A neutral ruthenium-site vacancy (V$_\text{Ru}$) in Zr$_{2}$RuGa$_{8}$ in P4/mmm (supercell size: 44 atoms) was studied in r2SCAN, where its density of states within about 0.4 eV of the Fermi level equals 0.362 states/eV per atom.
Within r2SCAN, a neutral iridium-on-ruthenium antisite defect (Ir$_\text{Ru}$) in TiRuIrSn in I$\bar{4}$m2 (supercell size: 32 atoms) is found to have a density of states within about 0.4 eV of the Fermi level of 0.326 states/eV per atom.
A neutral V vacancy (14-fold site) in V8Ni in I4/mmm (27-atom cell) was studied in PBEsol, where its density of states within about 0.4 eV of the Fermi level equals 1.190 states/eV per atom.
PdAuCu$_{4}$Al$_{6}$ in I4/mmm was studied in vdW-DF3-opt2 (remark: doubtful), where its density of states within about 0.4 eV of the Fermi level equals 0.239 states/eV per atom.
Arsenic incorporated on the cobalt sublattice (As$_\text{Co}$) in Heusler Co$_{2}$MnGa (1 of 16 replaced) was studied in r2SCAN, where its density of states within about 0.4 eV of the Fermi level equals 0.623 states/eV per atom, its spin polarisation near the Fermi level equals 2.66 %, its net spin moment of the cell equals 39.85 μB and its largest spin moment on one atom equals 3.206 μB.
Palladium incorporated on the copper sublattice (Pd$_\text{Cu}$) in YCu$_{4}$Ga$_{8}$ in C2/m (1 of 8 replaced) was studied in r2SCAN, where its density of states within about 0.4 eV of the Fermi level equals 0.271 states/eV per atom.
A neutral silicon-site vacancy (V$_\text{Si}$) in TiPtSi in P6$_{3}$mc (supercell size: 36 atoms) was studied in PBEsol, where its density of states within about 0.4 eV of the Fermi level equals 0.538 states/eV per atom.
CaZr2Ir2 in Fmmm was studied in MS2, where its density of states within about 0.4 eV of the Fermi level equals 0.645 states/eV per atom.
Within r2SCAN-L, NbPd$_{6}$Zn in P4/mmm is found to have a density of states within about 0.4 eV of the Fermi level of 0.500 states/eV per atom.
Within BEEF-vdW, a neutral nickel-site vacancy (V$_\text{Ni}$) (next to 4 Ni and 8 Pt) in NiPt in C2/m (supercell size: 32 atoms) is found to have a density of states within about 0.4 eV of the Fermi level of 1.450 states/eV per atom, a spin polarisation near the Fermi level of -42.23 %, a net spin moment of the cell of 15.3 μB and a largest spin moment on one atom of 0.814 μB.
Zr$_{2}$TiN$_{2}$ in C2/m was studied in HSE06, where its density of states within about 0.4 eV of the Fermi level equals 0.308 states/eV per atom.
Within PBEsol, In substituting for Sn in Ba3LaSn2O9 in P-3m1 (1 in 4) is found to have a density of states within about 0.4 eV of the Fermi level of 0.673 states/eV per atom.
Within r2SCAN, P substituting for As in YPdAs in P4/nmm (1 in 8) is found to have a density of states within about 0.4 eV of the Fermi level of 0.103 states/eV per atom.
Within r2SCAN, MnFe$_{5}$Co$_{2}$ in I4/mmm is found to have a density of states within about 0.4 eV of the Fermi level of 0.640 states/eV per atom, a spin polarisation near the Fermi level of -47.34 % and a largest spin moment on one atom of 3.119 μB.
MnFe$_{3}$PtNi$_{3}$ in Imm2 was studied in PBEsol, where its density of states within about 0.4 eV of the Fermi level equals 1.083 states/eV per atom, its spin polarisation near the Fermi level equals 3.81 % and its largest spin moment on one atom equals 2.654 μB.
Within HSE06, Ge substituting for Al (next to 6 Al, 3 Hf and 3 Nb) in Hf3NbAl2C2 in P3m1 (1 in 8) is found to have a density of states within about 0.4 eV of the Fermi level of 0.235 states/eV per atom.
Within PBEsol, HfNb$_{2}$Mo in F$\bar{4}$3m is found to have a density of states within about 0.4 eV of the Fermi level of 1.368 states/eV per atom.
Within HSEsol, CaLa13Zr2 in Amm2 (middle pair) is found to have a density of states within about 0.4 eV of the Fermi level of 1.226 states/eV per atom.
AuAg$_{2}$Sn in I$\bar{4}$m2 was studied in SG4, where its density of states within about 0.4 eV of the Fermi level equals 0.258 states/eV per atom.
Y$_{2}$IrPd$_{3}$Ga$_{4}$ in P$\bar{4}$m2 was studied in TM, where its density of states within about 0.4 eV of the Fermi level equals 0.551 states/eV per atom.
Within r2SCAN+SOC, phosphorus incorporated on the arsenic sublattice (P$_\text{As}$) in Sc$_{5}$Co$_{2}$As in Fmmm (1 of 4 replaced) is found to have a density of states within about 0.4 eV of the Fermi level of 0.949 states/eV per atom.
Within HSE06, Zr$_{2}$Te in C2/m is found to have a density of states within about 0.4 eV of the Fermi level of 0.538 states/eV per atom.
VNi$_{6}$Si in P4/mmm was studied in r2SCAN+rVV10, where its density of states within about 0.4 eV of the Fermi level equals 0.794 states/eV per atom.
A neutral nickel-site vacancy (V$_\text{Ni}$) in RhCoNiAl in I$\bar{4}$m2 (supercell size: 32 atoms) was studied in PBEsol, where its density of states within about 0.4 eV of the Fermi level equals 1.182 states/eV per atom, its spin polarisation near the Fermi level equals -42.65 % and its largest spin moment on one atom equals 1.281 μB.